Within DFT-LDA, the (100) face of orthorhombic NiGe (8.0 Å slab) is found to have an electronic DOS in a window of about ±0.2 eV centered on the Fermi energy of 0.575 states/eV per atom.

Within r2SCAN meta-GGA, HfNb3N4 (space group Imm2, no. 44) is found to have an electronic DOS in a window of about ±0.2 eV centered on the Fermi energy of 0.338 states/eV per atom.

The (100) face of TaNiAl2 (space group I-4m2, no. 119) (3.8 Å slab) was studied in PW91 (remark: doubtful), where its electronic DOS in a window of about ±0.2 eV centered on the Fermi energy equals 0.558 states/eV per atom.

Within DFT (PBE), the (111) face of fluorite-type CoSi2 (space group Fm-3m, no. 225) (15.3 Å slab) is found to have an electronic DOS in a window of about ±0.2 eV centered on the Fermi energy of 0.465 states/eV per atom.

Within DFT (PBEsol), the (11-20) face of TaNbN2 (space group P-6m2, no. 187) (5.9 Å slab) is found to have an electronic DOS in a window of about ±0.2 eV centered on the Fermi energy of 0.536 states/eV per atom.

Within DFT (PBE), the (001) surface of WMo (space group Imma) (18.0 Å film) is found to have an electronic DOS in a window of about ±0.2 eV centered on the Fermi energy of 0.640 states/eV per atom.

The (11-20) face of Y2C electride (space group R-3m, no. 166) (3.6 Å slab) was studied in r2SCAN meta-GGA, where its electronic DOS in a window of about ±0.2 eV centered on the Fermi energy equals 0.776 states/eV per atom.

A (010) film of NiSi (about 10 Å thick) was studied in DFT (PBEsol), where its electronic DOS in a window of about ±0.2 eV centered on the Fermi energy equals 0.358 states/eV per atom.

Within vdW-DF-cx, the (010) face of PtPdSi2 (space group P21/m, no. 11) (3.6 Å slab) is found to have an electronic DOS in a window of about ±0.2 eV centered on the Fermi energy of 0.622 states/eV per atom.

A (010)-oriented film of Zn2Al3 (around 14 Å thick, {110} surface in the parent cubic setting, substitutional Ga on the outermost Al sites) was studied in PBEsol+D3(BJ) (remark: doubtful), where its electronic DOS in a window of about ±0.2 eV centered on the Fermi energy equals 0.390 states/eV per atom.

Within DFT (PBEsol), the (001) face of HfSn (space group P213, no. 198) (11.2 Å slab) is found to have an electronic DOS in a window of about ±0.2 eV centered on the Fermi energy of 0.632 states/eV per atom.

The (100) face of PtPdSn8 (space group C222, no. 21) (9.8 Å slab) was studied in DFT (PBE), where its electronic DOS in a window of about ±0.2 eV centered on the Fermi energy equals 0.406 states/eV per atom.